[MACE-MPA-0 (machine-learned potential)] ZrS in P4/nmm, Fe substituting for Zr, 1 in 16: substitution energy = 2.09 eV